DFT results

| Crystal | Space group | Case | Theory | Remark | Result |
|---|---|---|---|---|---|
| CdGa2SnO6 | C2/c | In substituting for Sn, 1 in 4 | PBEsol | - | net spin moment of the cell 1 μB; largest spin moment on one atom 0.190 μB |
| Li₂MnSiO₄ | No. 31 | Cu dopant on a Mn site, site fraction 1/4 | PBEsol | - | net spin moment of the cell 14 μB; largest spin moment on one atom 3.965 μB |
| FeSi-type RuSi | P213 | Ir substituting for Ru, 25% Ir | MN12-SX | doubtful | net spin moment of the cell 1 μB; largest spin moment on one atom 0.332 μB |
| CdHg₃Se₃Te | No. 160 | neutral Te-on-Cd antisite, periodic cell with 32 atoms | PBEsol | doubtful | net spin moment of the cell 0.250 μB; largest spin moment on one atom 0.081 μB |
| VO₂ | No. 74 | - | PBEsol | - | net spin moment of the cell 7.908 μB; largest spin moment on one atom 0.862 μB |
| SbTe | No. 164 | Mo dopant on a Sb site (site 1 of 3), site fraction 1/18 | rVV10 | - | net spin moment of the cell 2.985 μB; largest spin moment on one atom 2.161 μB |
| La₂CrO₆ | No. 15 | Cl dopant on an O site (site 3 of 3), site fraction 1/24 | AM05 | - | net spin moment of the cell 0.999 μB; largest spin moment on one atom 0.735 μB |
| CaMnF₆ | No. 149 | Bi dopant on a Ca site, site fraction 1/6 | AK13 | - | net spin moment of the cell 19 μB; largest spin moment on one atom 3.043 μB |
| akimotoite (MgSiO₃) | No. 148 | Br dopant on an O site, x_Br = 4.17% | r²SCAN+D3(BJ) | - | net spin moment of the cell 1 μB; largest spin moment on one atom 0.190 μB |
| NiWO₄ | No. 13 | Y dopant on a W site, site fraction 1/4 | PBEsol | not the ground state | net spin moment of the cell 5 μB; largest spin moment on one atom 1.363 μB |
| Na₂LiTaS₄ | No. 111 | Zr dopant on a Ta site, site fraction 1/4 | AM05 | - | net spin moment of the cell 1 μB; largest spin moment on one atom 0.195 μB |
| Ga₃AlN₃P | No. 6 | Si dopant on a N site (site 1 of 3), site fraction 1/12 | r²SCAN0 | - | net spin moment of the cell 0.998 μB; largest spin moment on one atom 0.189 μB |
| KLi₃Ta₄O₁₂ | No. 204 | N dopant on an O site, site fraction 1/24 | r2SCAN | - | net spin moment of the cell 1 μB; largest spin moment on one atom 0.541 μB |
| CsPdCl₃ | No. 72 | Ga dopant on a Pd site, site fraction 1/8 | r2SCAN | - | net spin moment of the cell 1 μB |
| MgSnSi₂O₆ | - | neutral Mg-on-Si antisite in a sheet, periodic cell with 30 atoms | LDA | - | net spin moment of the cell 2 μB; largest spin moment on one atom 0.213 μB |
| defect chalcopyrite ZnGa2Se4 | I-4 | Bi substituting for Zn, 1 in 5 | BEEF-vdW | - | net spin moment of the cell 0.925 μB; largest spin moment on one atom 0.225 μB |
| beta-Ga2Se3 | Cc | Cu substituting for Ga (site 2 of 2), 1 in 12 | r2SCAN | doubtful | net spin moment of the cell 0.110 μB; largest spin moment on one atom 0.112 μB |
| ordered Cd₀.₅Hg₀.₅Te | No. 156 | Tl dopant on a Hg site, site fraction 1/9 | LDA | doubtful | net spin moment of the cell 0.498 μB; largest spin moment on one atom 0.088 μB |
| MnS | No. 36 | N dopant on a S site, site fraction 1/16 | PBEsol | - | net spin moment of the cell 1 μB; largest spin moment on one atom 3.354 μB |
| In₂GaSe₂S | No. 156 | P dopant on a Se site (site 2 of 4), site fraction 1/16 | LDA | doubtful: the moment doesn't fit the electron count, so bands are partly filled on this k-mesh | net spin moment of the cell 0.777 μB; largest spin moment on one atom 0.291 μB |
| Cu₂CrGaO₄ | No. 12 | Pb dopant on a Cu site, site fraction 1/8 | r²SCAN+rVV10 | doubtful | net spin moment of the cell 0.000 μB; largest spin moment on one atom 2.542 μB |
| Ni₂SiO₄ spinel | - | Zr dopant on a Ni site, site fraction 1/16 | r2SCAN | - | net spin moment of the cell 28 μB; largest spin moment on one atom 1.675 μB |
| Rb₂OsF₂Br₄ | No. 12 | S dopant on a F site, site fraction 1/8 | PBEsol | - | net spin moment of the cell 7 μB; largest spin moment on one atom 1.062 μB |
| Bi2OS2 | Cmme | Sb substituting for S (4-fold site), 1 in 12 | EV93 | doubtful: the moment doesn't fit the electron count, so bands are partly filled on this k-mesh | net spin moment of the cell 0.503 μB; largest spin moment on one atom 0.129 μB |